Simulation summary

* D022 Al3Hf(112) with one adsorbed Cl atom per cell, A = 116 Å² per surface cell: DFT (r2SCAN) mean Hf-Cl bond length between added atoms and the substrate 2.35 Å